{"compound": "Mg3Na2P2S", "space_group": "P4/mmm", "method": "r²SCAN", "enthalpy of formation [eV atom⁻¹]": -0.70}
{"compound": "ordered Zn0.5Cd0.5Se0.5Te0.5", "space_group": "Pmm2", "system": "-2% [010] uniaxial strain", "method": "GLLB-SC", "calculated Eg (direct) [eV]": 1.324}
{"compound": "Ba2ZrSnO6", "space_group": "P4/mmm", "method": "PBEsol", "mean atomic volume [A^3/atom]": 14.4}
{"compound": "AlAs", "space_group": "F-43m", "system": "on the lattice of AlP", "method": "PBE", "static εr": 10.6, "measured": "unstrained AlAs (zincblende, F-43m): static permittivity 10.06"}